Computed values

[r²SCAN] Ce₄Tc₇Ge₆ (Im-3m): formation energy = -0.47 eV/atom
[r²SCAN+rVV10] Rb₂Zn₁₃Se₁₄ (P-4m2): density = 5.21 g/cm³, cohesive energy = 2.97 eV/atom
[r²SCAN] Ta₄Ni₇Al₄ (P-43m): magnetic moment = 0.00 μB/atom
[HSE] GeSiTe₂ (R3m): calculated band gap = 0.42 eV
[r²SCAN] Ni₃ZnGa₃Sn (R-3m), (0001)-oriented surface, slab: large: adsorption energy of H by r2SCAN = 0.14 eV, adsorption energy of CO by r2SCAN = -0.52 eV, adsorption energy of H less that of CO by r2SCAN = 0.66 eV
[HSE] ZnTiV₂O₈ (C2/m): formation energy = -2.44 eV/atom
[HSE] Cs3GaCrN4 (Pnna): calculated band gap = 1.83 eV
[HSE] MgAlF₅ (C2/c): calculated least direct gap = 9.38 eV
[PBE0] Y₃Be₂P₄N₁₁ (P4bm): formation energy = -1.17 eV/atom
[r²SCAN+U+rVV10] TiO(NO₃)₂ (C2/c), (310)-oriented surface: surface energy = 0.12 J/m2
[r²SCAN] Hg₄Ge₂₃ (Pm-3n), (210)-oriented surface (remark: may be polar): surface energy = 0.92 J/m2
[r²SCAN] hexagonal Mn₃Sn (P6₃/mmc): density = 7.13 g/cm³, energy above competing phases = 17 meV/atom, cohesive energy = 3.28 eV/atom, states at Fermi level = 0.73 per eV per atom
[r²SCAN+U] CaNi3O6 (P63/m): calculated band gap = 1.03 eV
[GGA-PBEsol] BaPdSi (P2₁3): formation energy = -0.78 eV/atom
[r²SCAN] BeAl₂SnN₄ (Pc), (230)-oriented surface (remark: may be polar): surface energy = 2.12 J/m2
[r²SCAN] Zr₃Ru₂Ag₂ (I4/mmm): bulk modulus = 136 GPa
[r²SCAN] Ta8Ni3Al13 (R-3m): magnetic moment = 0.00 μB/atom
[r²SCAN] Sc₄Ir₃Hg₂ (R-3m): shear modulus = 30 GPa, Young's modulus = 83 GPa
[r²SCAN] BaSrSi₃O₈ (P2₁/c): volume = 15.2 Å³/atom
[r²SCAN] Rb2Sn2O3 (R-3m), (10-17) surface: surface energy = 0.42 J/m2
[r²SCAN] Th₇CoCu₃Si₉ (P-6): magnetic moment = 0.00 μB/atom
[r²SCAN] KTi₆O₁₂ (C2/m): shear modulus = 62 GPa, Young's modulus = 164 GPa
[HSE06, as a correction to r²SCAN+rVV10] Mg₄MnTe₅ (I-4), (210)-oriented surface, against: CdTe: ionisation energy by HSE06 = 6.10 eV, electron affinity by HSE06 = 3.10 eV
[r²SCAN] Sm₂SnSb (R-3m), (10-14)-oriented surface: work function = 4.17 eV
[r²SCAN+rVV10] Cd₂SbBr₂ (P2₁/c), (011)-oriented surface, against: TiO2: semilocal ionisation energy = 5.11 eV, semilocal electron affinity = 3.97 eV
[r²SCAN] AlB2-type GdB₂, (21-31)-oriented surface: surface energy = 1.76 J/m2
[r²SCAN] TaRu₇ (P-6m2): shear modulus = 165 GPa, Young's modulus = 422 GPa
[r²SCAN] Ge₂Sb₂O₉ (C2/c), (110)-oriented surface: surface energy = 0.99 J/m2
[r²SCANh] Ca₂₄HgSn₃O₃₂ (Pm-3m): volume = 14.3 Å³/atom
[r²SCAN] Bi₈Cu₇S₁₅ (Pm): density = 6.17 g/cm³, energy above competing phases = 51 meV/atom, cohesive energy = 3.30 eV/atom, states at Fermi level = 0.15 per eV per atom
[r²SCAN] LiMg3Pt2Ga2 (P3m1): magnetic moment = 0.00 μB/atom
[r²SCAN+rVV10] Mg2ZnTeO6 (Pna21): magnetic moment = 0.00 μB/atom